Simulation summary

GLLB-SC predicts that trigonal Cd7BeS6Se2 in P3m1, no. 156 (+1% (11-20) biaxial strain) has a theoretical direct band gap of 1.544 eV.

DD-RSH-CAM predicts that tetragonal ScZrTaO6 in P4_2nm, no. 102 has a theoretical direct band gap of 5.987 eV.